Simulation summary

r2SCAN on HSE06 geometries gives the (Au_Si–N_Si) defect complex in diamond cubic silicon (Fd-3m) (charge +1, spin 1/2, about C1 symmetry, nucleus: Si with 4 Si at 2.35 to 2.36 Å, 3.76 Å from the atom with the most spin) a net spin on the atom (in its Voronoi cell) of 0.034 electrons.